First-principles data

Formula & Space group & Case & Functional & Density of states within about 0.2 eV of the Fermi level [states/eV per atom] \\
\hline
ordered Si1.5Ge0.5C(100) surface & I-4m2 & 8.2 Å thick & PBEsol & 0.185 \\